Task: estimate the HSE06 on r²SCAN geometries result for an O atom (bonded to 1 In, 1 Ga and 2 Zn; 3.85 Å from the defect) at interstitial H (charge -1; as H on metal; nearest metals Ga at 1.8 Å, Zn at 1.8 Å, Zn at 2.0 Å, Ga at 2.7 Å and In at 3.5 Å) in a-InGaZnO4 cooled at a rate of 270 × 10¹² K/s (remark: such values missed their lab check; a learned potential made the glass; usually not the lowest form at this charge).
Answer: ¹⁷O QCC (C_Q) -1.87 MHz